Calculated properties

Pb2SSe (P4/nmm), (100) surface, 4.2 Å film
functional: DFT-LDA
remark: doubtful: it includes the strain energy of another functional's geometry
specific surface energy: 0.32 J m⁻²

InGaSeTe (P-6m2), As substituting for Te, 1 in 8
functional: PBE+D3(BJ)
substitution energy: 0.79 eV

indium gallium nitride InGa4N5 (R3m, No. 160), neutral In-on-Ga antisite defect (site 3 of 4), vs. pure elements, 30 atoms/cell
functional: MACE-MPA-0 (machine-learned potential)
defect formation energy: 1.27 eV

lead calcium oxide PbCaO2 (Pmma, No. 51)
functional: LAK
remark: doubtful: it includes the strain energy of another functional's geometry
E_form: -2.19 eV/atom